alpha-quartz-type GaAsO4, [11-20] axis strained uniaxially by -0.8% by HSE06@PBE → computed smallest valence-to-conduction band gap at the same k-point 5.194 eV
Al4SiO8 (C2/m), at p = 1.5 GPa by r2SCAN → computed smallest valence-to-conduction band gap at the same k-point 5.660 eV [expt.: Al4SiO8 (mullite, Pbam) at ambient pressure: band gap = 7.7 eV (single crystal, electron energy loss)]
gamma-Si3N4 (Fd-3m) by HSE06@PBE → computed smallest valence-to-conduction band gap at the same k-point 4.769 eV [expt.: band gap = 4.8 eV (c (cubic))]
YKS2 (R-3m) by GW (G₀W₀@PBE) → computed smallest valence-to-conduction band gap at the same k-point 4.598 eV
WMo3S8 (Pmm2), +1.2% biaxial strain in the (010) plane by HSE06@PBE → computed smallest valence-to-conduction band gap at the same k-point 1.987 eV
CdCO3 (R-3c), on the lattice of MnCO3 by HSEsol → computed smallest valence-to-conduction band gap at the same k-point 5.923 eV
ordered W0.5Mo0.5O3 (P4cc), +2% biaxial strain in (110), no Poisson relaxation by PBEsol → computed smallest valence-to-conduction band gap at the same k-point 0.459 eV
YNa3F6 (Fm-3m) by AM05 → computed smallest valence-to-conduction band gap at the same k-point 5.439 eV
Cd3ZnS4 (Cm) by r2SCAN → computed smallest valence-to-conduction band gap at the same k-point 1.734 eV
Ca2NH (P-3m1) by LAK → computed smallest valence-to-conduction band gap at the same k-point 2.098 eV
ordered Mg0.4Zn0.6O (Imm2) by PBEsol → computed smallest valence-to-conduction band gap at the same k-point 1.356 eV [expt.: Mg0.4Zn0.6O (alloy, wurtzite, P63mc): optical gap = 4.35 eV (film, 298 K, approximate, excitonic absorption edge, barrier layers, optical transmittance)]
ZnBa2N2 (I4/mmm) by HSE06@PBE → computed smallest valence-to-conduction band gap at the same k-point 1.262 eV